Simulation summary

tetragonal (P42/nmc) Hf0.5Zr0.5O2 with S on 3.12% of the anion sites, zero stress, one Hf16Zr16O62S2 special quasirandom structure (SQS)
functional: DFT (r2SCAN)
remark: not checked against measurements; the tetragonal cell is distorted, and is tetragonal only on average
theoretical band-gap energy (counting any defect levels): 3.40 eV

diamond cubic Si in Fd-3m, substitutional Be impurity (Be_Si), charge-state-specific ground-state geometry
functional: hybrid DFT (HSE06)
ΔE^f (q = -1, EF = Ev, hydrostatic, ΔV/V0 = -1.5%): -64 meV
ΔE^f (q = -1, EF = Ev, hydrostatic, ΔV/V0 = +1.5%): 56 meV
change in defect formation energy at -2% biaxial strain in the (001) plane, most favorable orientation, charge state -1, Fermi level at the VBM: -298 meV
change in defect formation energy at +2% biaxial strain in the (001) plane, most favorable orientation, charge state -1, Fermi level at the VBM: -154 meV
formation enthalpy change of the defect in charge state -1 with uniaxial loading along [110] to -1% strain, preferred orientation, Fermi energy at the valence-band edge: -152 meV
formation enthalpy change of the defect in charge state -1 with uniaxial loading along [110] to +1% strain, preferred orientation, Fermi energy at the valence-band edge: -41 meV

O + Si system (two neutral atoms in free space), state: lowest found, energy reference: free atoms
functional: scalar-relativistic r2SCAN
remark: not checked against measurements
interaction energy at a separation of 0.8 Å: 69.47 eV
interaction energy at a separation of 0.9 Å: 36.15 eV
interaction energy at a separation of 1 Å: 15.74 eV
interaction energy at a separation of 1.1 Å: 3.886 eV
interaction energy at a separation of 1.2 Å: -2.720 eV
interaction energy at a separation of 1.3 Å: -6.161 eV

alpha-quartz SiO2 in P3_221, Ag on the Si site (Ag_Si)
functional: hybrid DFT (HSE06)
shortest Ag–O separation, defect charge +2: 2.00 Å
Ag dopant offset from the lattice site at q = +2: 1.80 Å
shortest Ag–O separation, defect charge 0: 1.89 Å
Ag dopant offset from the lattice site at q = 0: 0.58 Å
shortest Ag–O separation, defect charge -1: 1.89 Å
Ag dopant offset from the lattice site at q = -1: 0.63 Å

InGaZnO4 in a low-density amorphous state at 4.75 g/cm³, Ga atom (bonded to 4 O; 3.26 Å from the defect) at interstitial H (charge -1; as H on metal; nearest metals Zn at 1.7 Å, In at 2.1 Å, Zn at 2.9 Å, In at 2.9 Å and Ga at 3.3 Å)
functional: DFT (r2SCAN)
remark: not checked against measurements; a learned potential made the glass; usually not the lowest form at this charge; without the cell's charged background, about 0.2 eV higher per unit of positive charge; with the core hole its sign may differ
initial-state Ga 1s core-level binding energy shift relative to the Ga average in the defect-free film: -0.13 eV
initial-state Ga 1s core-level binding energy shift relative to the same atom in the defect-free structure: -0.13 eV

amorphous ternary oxide containing indium and gallium in a mole ratio of 2 to 1, O atom (bonded to 3 In; 3.00 Å from the defect) at an O vacancy (charge +2; the missing O was bonded to 2 In and 1 Ga; nearest metals Ga at 1.8 Å, In at 2.5 Å, In at 2.6 Å, In at 2.9 Å and In at 3.4 Å)
functional: DFT (r2SCAN)
remark: such values missed their lab check; a learned potential made the glass; includes a lasting rearrangement of the glass
¹⁷O quadrupole coupling constant (C_Q): 4.00 MHz
asymmetry parameter η of the electric field gradient tensor: 0.25

an isolated pair of neutral Sc and Bi atoms, lowest electronic state found, relative to the separate atoms
functional: scalar-relativistic LDA
remark: not checked against measurements
interaction energy at a separation of 0.3 Å: 9814.8 eV
interaction energy at a separation of 0.35 Å: 6586.9 eV
interaction energy at a separation of 0.4 Å: 4529.1 eV
interaction energy at a separation of 0.45 Å: 3210.2 eV
interaction energy at a separation of 0.5 Å: 2345.3 eV
interaction energy at a separation of 0.6 Å: 1320.6 eV

CH3CH* → CH2CH* + H* on the N-terminated ε-TaN(10-11) surface
functional: harmonic transition-state theory on optB88-vdW//rev-vdW-DF2
remark: the same calculation in rev-vdW-DF2 missed its lab check on barriers; the barrier may be too low, as DFT didn't follow the whole path
log10 k_fwd (s⁻¹) at 200 °C: 7.6
log10 k_fwd (s⁻¹) at 300 °C: 8.5
log10 k_fwd (s⁻¹) at 400 °C: 9.1
log₁₀(k_−1/s⁻¹), reverse step, per site with θ = 1 for each reacting adsorbate, T = 300 °C: 2.4

gas-phase dissociative ionization e⁻ + Sc(MeCp) → Sc⁺ + MeCp + 2 e⁻
functional: B2GP-PLYP-D3(BJ)//ωB97X-D3(BJ)
remark: not checked against measurements
0 K thermochemical limit for the reaction: 9.90 eV

N-doped Σ13 (510)[001] symmetric tilt grain boundary in fcc Cu, 1 solute atom per 0.98 nm²
functional: DFT (r2SCAN)
remark: only its sign was checked against measurements
Δ(2γ_int) per solute atom in the Rice-Wang model, solute at its most stable site on either fracture surface (negative = embrittling): -0.54 eV
change in ideal work of separation per area, solute in its most stable free-surface site on either side: -0.09 J m⁻²

amorphous SiCN:H with a hydrogen content of 39 at.% (simulation cell Si36N22C28H54), reaction Si-N + H2S → Si-SH + H-N of one molecule with one Si-N bond, for one typical Si–N bond of length 1.75 Å, Si bound to 1 N and 3 C, departing N bound to 3 Si, Si–N–Si angles of 119° and 143° to this bond
functional: PBE0-D3(BJ) on r2SCAN+rVV10 geometries
remark: not checked against measurements; the glass is a bond-switching model
ΔE(free molecule + empty glass → pre-reaction complex): -0.31 eV

amorphous ternary oxide containing indium and zinc in a mole ratio of 1 to 3, Zn atom (bonded to 4 O at 1.95 to 2.05 Å) (the lower in coupling of 2 such), pristine structure from quench run 4
functional: DFT (r2SCAN)
remark: such values missed their lab check; a learned potential made the glass
⁶⁷Zn quadrupole coupling constant (C_Q): 12.0 MHz
asymmetry parameter η of the electric field gradient tensor: 0.85

single Co atom on suspended pristine single-layer 1H-WSe2, 6% biaxial tension applied, in its adsorbed configuration
functional: r2SCAN+rVV10
QTAIM charge of Co: 0.56 e
closest Co–Se distance: 2.36 Å
closest Co–W distance: 2.60 Å

gaseous Al(NEtMe)2, name: bis(ethylmethylamido)aluminium
functional: r2SCAN-D4//ωB97X-D3(BJ)
remark: not checked against measurements
ionization energy without geometry relaxation: 7.10 eV
first adiabatic ionization energy: 5.72 eV
EA_v: 0.61 eV
adiabatic electron affinity: 1.06 eV
VDE of the anion: 1.37 eV

BHCl2 adsorbed on the W(110) surface
functional: detailed balance with unit sticking on rev-vdW-DF2
remark: this method missed its lab check on binding energies
common logarithm of the desorption rate coefficient k_des in s⁻¹ at 200 °C: -8.4
common logarithm of the desorption rate coefficient k_des in s⁻¹ at 300 °C: -4.0
common logarithm of the desorption rate coefficient k_des in s⁻¹ at 400 °C: -0.9

formation of [BiF(OH)(H2O)3]⁺(aq) from [BiF(H2O)7]²⁺(aq) with release of H⁺ and 3 H2O into solution
functional: DLPNO-CCSD(T)/CBS//B3LYP-D4 plus ωB97M-V/SMD solvation with no outer waters and a literature proton hydration energy
remark: the same calculation in ωB97M-V/SMD missed its lab check; the method's mean absolute error on like measurements is 4.4 log units
acid ionization constant (pK_a) at 25 °C: -3.3

In-Ga-Zn oxide (amorphous, 2:1:3 metal atomic ratio), O atom (bonded to 2 In and 2 Zn; 3.21 Å from the defect) at interstitial H (charge +1; as a hydroxyl; nearest metals Zn at 2.3 Å, Zn at 2.4 Å, Ga at 2.5 Å, In at 2.9 Å and In at 2.9 Å)
functional: DFT (r2SCAN)
remark: such values missed their lab check; a learned potential made the glass
¹⁷O quadrupole coupling constant (C_Q): -1.36 MHz
asymmetry parameter η of the electric field gradient tensor: 0.52

Al/Ta co-substituted Pca2₁ HfO2 (Al on 3.12% of cation sites, Ta on 3.12% of cation sites), zero stress, single Hf30AlTaO64 SQS, homogeneous polarization switching via the tetragonal phase
functional: HSE06 on r2SCAN+rVV10 geometries
remark: not checked against measurements; the tetragonal structure is distorted
ferroelectric switching barrier: 59.4 meV per formula unit

SiC in F-43m, zirconium at a substitutional silicon site at the extrinsic stacking fault on the (111) plane, defect charge of 0
functional: DFT (r2SCAN)
zirconium Bader net charge at the nearest site to the fault plane: 2.06 e
distance between zirconium and its closest atom, for Zr on the site nearest the fault plane: 2.11 Å
QTAIM charge of Zr at a site remote from the fault: 2.02 e
shortest interatomic distance to Zr at a site far from the fault: 2.106 Å
relaxation volume at a bulk-like site far from the fault plane: 10.9 Å^3

In-Ga-Zn oxide (amorphous, 4:1:1 metal atomic ratio), In atom (neighbours O at 2.10, 2.12 and 2.17 Å; nearest metal Zn at 2.98 Å; 1.53 Å from the defect) with the most spin in its sphere at an O vacancy (charge +1; the missing O was bonded to 2 In and 1 Ga; nearest metals In at 1.5 Å, Ga at 2.6 Å, In at 2.7 Å, Zn at 3.2 Å and In at 4.7 Å)
functional: LAK on r2SCAN geometries
remark: a learned potential made the glass; this form is never the stable one in HSE06
s contribution to the local spin moment in the PAW sphere: 0.207 electrons
on-site p spin magnetisation within the PAW radius: 0.108 electrons
net spin of d character in the atom's projector augmented-wave sphere: -0.011 electrons

Hf2PbC MAX phase, crystal structure from r2SCAN
functional: r2SCAN+SOC + Boltzmann transport with a constant mean free path
remark: not checked against measurements
orbital MR (B ⊥ I, Bλ = 100 T nm, three-axis average): 2.9 %
orbital MR (B ⊥ I, Bλ = 1000 T nm, three-axis average): 91 %
orbital Δρ/ρ (B ∥ I, three-axis average, Bℓ = 100 T nm): 0.53 %
orbital Δρ/ρ (B ∥ I, three-axis average, Bℓ = 1000 T nm): 13 %

monoclinic ZrO2 in P2_1/c, Ti–O defect pair (Ti_Zr–O_i), charge +2, C1 symmetry, local vibrational mode: the only one
functional: DFT (r2SCAN)
fraction of the mode's kinetic energy localized on the defect's O atom: 0.49
normalised kinetic energy distribution (KED) weight in the mode for a neighbouring O atom 1.45 Å away from the defect's O: 0.28
normalised kinetic energy distribution (KED) weight in the mode for a neighbouring O atom 1.48 Å away from the defect's O: 0.20

amorphous ternary oxide containing gallium and zinc in a mole ratio of 1 to 2, O atom (bonded to 4 Zn; 3.16 Å from the defect) at an O vacancy holding one H (charge +1; as H on metal; the missing O was bonded to 1 Ga and 3 Zn; nearest metals Ga at 1.8 Å, Zn at 1.9 Å, Zn at 2.4 Å, Zn at 3.0 Å and Zn at 3.2 Å)
functional: LAK on r2SCAN geometries
remark: such values missed their lab check; a learned potential made the glass
¹⁷O quadrupole coupling constant (C_Q): 1.89 MHz

N(CH3)2(ads) → CH3NCH2(ads) + H(ads) on Ni-terminated δ-Ni2Si(100) (axes b < a < c)
functional: rev-vdW-DF2
remark: this method missed its lab check
activation energy (Ea) relative to the adsorbed reactant state: 0.81 eV